Calculated properties

V3S5Se [P3m1] / HSE06+D3(BJ) / net magnetization: 0.33 μ_B/atom
Zr₃LaN₄ [Pm-3m, No. 221] / HSEsol / computed band gap E_g: 0.00 eV
PdO2 [P63mc], +1.5% biaxial strain in the (0001) plane / PET-OMat-S+D3(BJ) (machine-learned potential) / atomic volume: 11.7 Å³/atom
Y2Ag2ZnHgGa4 [C222] / HSE06 / atomic volume: 19.8 Å³/atom
Ca₅SrP₃At₃ [Cm, No. 8], at p = 4.5 GPa / DD-r²SCANH / computed band gap E_g: 2.66 eV
Bi₂In₅YO₁₄ [C2/m, No. 12] / SevenNet-0 (machine-learned potential) / Debye temperature (elastic): 367.0 K
PtRuHfMg [F-43m, No. 216] / PBEsol / computed band gap E_g: 0.00 eV
Mg₂SrO₃ [Immm, No. 71] / PBEsol (remark: without LO-TO splitting) / ω_max(Γ): 557 cm^-1